DFT results

With GGA-PBEsol, we obtain for a single Sn adatom at a B step (with a triangular microfacet) of Ti(0001) (remark: the same calculation in r2SCAN+rVV10 missed its lab check on barriers; the adatom is metastable, as it's lower once it enters or rearranges the surface; a lower route may have been missed) an interlayer hopping barrier Ea, upper step edge → lower terrace of 1.074 eV.